formula & space group & case & theory & remark & result \\
\hline
LaSc$_3$InN$_5$ & Imm2 & using the YSc$_3$InN$_5$ cell parameters & MGGAC & - & calculated smallest valence-to-conduction band gap at the same k-point 0.680 eV \\
Re3Si & Pm-3n & - & HISS & without LO-TO splitting & highest Γ-point phonon frequency 315 cm-1 \\